DFT results

[transition-state theory on optB88-vdW//r2SCAN+rVV10 (no better than guessing on published processes)] bare Pt(111) versus amorphous SiO2 with 4.1 OH per nm², initial uptake of bis(acetylacetonato)dicarbonylruthenium with no inhibitor, precursor at 10 Pa (remark: r2SCAN+rVV10 missed its lab check on sticking probabilities; first steps on ideal surfaces, not a film's selectivity; one patch of a glass that a learned potential made; the limits are for a further step that takes 1 s or no time; the slab has a lower form; this approach missed its lab check on selectivity; uptake on Pt(111) may be too high; uptake on SiO2 is rough): lower limit of the common logarithm of the Pt(111)-to-SiO2 uptake-rate ratio at 150 °C = 0.0, upper bound on log10 of the uptake-rate ratio, Pt(111) to SiO2, at 150 °C = 7.6